Calculated properties

At the HSE12 level, Ac<sub>2</sub>SeSBr<sub>2</sub> in P-4m2 (+1% (001) biaxial strain) shows a calculated E<sub>g</sub>^dir of 4.454 eV.

At the DFT (r2SCAN) level, MgZn<sub>2</sub>S<sub>3</sub> in Pmn2<sub>1</sub> shows a calculated E<sub>g</sub>^dir of 2.998 eV.